Calculated properties

[r²SCAN] Ba2SnTe3 (P-3m1, trigonal): density = 5.34 g/cm³, energy above competing phases = 54 meV/atom, cohesive energy = 3.81 eV/atom